Computed values

crystal & space group & system & theory & result \\
\hline
Zn3Sb2O8 & P21/c & - & GGA-PBEsol & density ρ 5.423 g/cm³; avg. NN distance r_NN 1.926 Å; lattice parameter a 5.824 Å; cell length b 8.739 Å; c 7.705 Å; β (conventional cell) 117.6 ° \\
Sn3SiC4 & P-43m & -1.2% biaxial strain in the (001) plane & GGA-PBE & density ρ 6.182 g/cm³; avg. NN distance r_NN 2.025 Å; shortest bond length from Si to its first coordination sphere 1.932 Å; longest Si–X distance (X = first-shell neighbor) 1.932 Å; ε_zz (z normal to the (001) plane) 0.998 % \\
CdHgSeTe & R3m & - & r²SCAN & density ρ 6.690 g/cm³; avg. NN distance r_NN 2.721 Å; lattice parameter a 4.504 Å; c 22.02 Å; average distance from the Hg site to its 4 nearest neighbors 2.774 Å \\
Zr4AlInN2 & P-6m2 & - & r²SCAN & density ρ 6.551 g/cm³; avg. NN distance r_NN 2.465 Å; lattice parameter a 3.271 Å; c 14.63 Å; average distance from the Zr site to its 3 nearest neighbors 2.273 Å \\
Ag2CoSnO4 & C2/m & spins alternating (110) planes & GGA-PBE & density ρ 6.828 g/cm³; avg. NN distance r_NN 2.100 Å \\
ordered Al0.5In0.5N & Cm & - & GGA-PBEsol & density ρ 6.729 g/cm³; avg. NN distance r_NN 2.112 Å; lattice parameter a 16.12 Å; cell length b 3.072 Å; c 5.380 Å; β (conventional cell) 109.3 ° \\
KYTi2O6 & I-42m & - & GGA-PBEsol & density ρ 4.702 g/cm³; avg. NN distance r_NN 2.056 Å; lattice parameter a 5.356 Å; c 7.874 Å; average distance from the Ti site to its 6 nearest neighbors 1.959 Å \\
WAlB3 & Cm & - & GGA-PBEsol & density ρ 7.937 g/cm³; avg. NN distance r_NN 1.993 Å; lattice parameter a 7.743 Å; cell length b 3.071 Å; c 4.962 Å; β (conventional cell) 120.4 ° \\